DFT results

Crystal & Space group & Theory & Result \\
\hline
Ca2Ir2Be & C2/c & DFT (r2SCAN) & total magnetic moment per atom 0.1 μB per atom \\
tetragonal Ga$_2$NiTa$_5$ & I4/mcm & DFT (r2SCAN) & theoretical density 14.21 g cm⁻³; formation energy with respect to competing phases 41 meV atom⁻¹; cohesive energy per atom 6.55 eV atom⁻¹; N(E$_F$) 0.68 per eV per atom \\
tetragonal Ge$_2$MnO$_7$Sr$_2$ & P$\bar{4}$2$_1$m & DFT (r2SCAN) & total magnetic moment per atom 0.0 μB per atom \\
rhombohedral B$_6$Ca$_2$Ir$_9$ & R$\bar{3}$m & DFT (PBE) & volume per atom 14 Å^3/atom \\